DFT results

The (010) surface of Au3In2Sb (Cmcm) (11.1 Å film) was studied in HSE06, where its work function Φ equals 4.21 eV. Within rev-vdW-DF2, NbPd6Cu (P4/mmm) is found to have an electronic DOS in a window of about ±0.4 eV centered on the Fermi energy of 0.759 states/eV per atom. Within PBEsol, a neutral Ge vacancy in KNaGeO3 (Pna21) (48-atom cell) is found to have a M_tot per cell of 2 μ_B and a largest local magnetic moment (spin contribution) of 0.664 μ_B. An In dopant on a Si site (In_Si) in CaRhSi (P4/nmm, tetragonal) (substitution level 1/8) was studied in HSE06, where its energy of substitution equals 0.93 eV. The (101) face of iron indium selenide (FeIn2Se4) (I-42m, tetragonal) (film 15.4 angstroms in thickness) was studied in MS-B86bl, where its magnetization M equals 0.57 Bohr magnetons per atom. zinc-blende GeC (F-43m) was studied in PET-OMAD-S (machine-learned potential), where its average volume per atom equals 11.9 Å3/atom. Cs2BeO2 (C2/m, monoclinic) was studied in HSE06, where its average volume per atom equals 23.5 Å3/atom. Within r2SCAN, the (11-20) face of NiAs-type titanium monoselenide (film 10.1 angstroms in thickness) is found to have a surface energy per unit area of 0.96 J m-2. Within PBEsol, a Si dopant on an Al site (Si_Al) in Ta6AlGe (Pm-3, cubic) (substitution level 1/4) is found to have an electronic DOS in a window of about ±0.4 eV centered on the Fermi energy of 1.013 states/eV per atom. Within PBEsol, a Te dopant on an I site (Te_I) (3-fold site) in Cs2Li3I5 (C2/m, monoclinic) (20% Te-doped) is found to have a M_tot per cell of 1 μ_B and a largest local magnetic moment (spin contribution) of 0.435 μ_B. Within PBEsol, a neutral P-on-In antisite (next to 3 P and 1 Sb) in In2GaPSb2 (P3m1) (24-atom cell, from the pure elements) is found to have an E_f of 2.04 eV. Within MACE-MPA-0 (machine-learned potential), trimanganese carbide (Mn3C) (Pnma, orthorhombic) is found to have a formation energy per atom of -0.16 eV per atom. Experimentally, it has a formation enthalpy of -3.6 kcal/mol, or -0.039 eV/atom (298 K).